According to r2SCAN ΔSCF on r2SCAN+rVV10 geometries, a C atom (in a molecule with no bond to the surface; bonded to 2 H, C and P) of intact adsorbed BuPO3H2 on amorphous SiO2 bearing 4.1 OH groups per square nanometer (surface concentration Γ = 0.69 nm⁻²) (remark: its lab check passed, but had no case like this; one small patch, and a learned potential made the glass; the surface is metastable, as it has a lower form) has a C 1s BE (vs. E_vac of the adsorbate-free surface, one-point calibration to experiment) of 290.43 eV.